According to PET-MAD-S 1.6 (machine-learned potential), Na4PNF2 [P3m1] (remark: without LO-TO splitting) has a highest zone-center phonon of 1013 cm⁻¹. At the DFT-PBEsol level, ZnSiN2 [P3m1, No. 156] (remark: without LO-TO splitting) shows a highest zone-center phonon of 1001 cm⁻¹.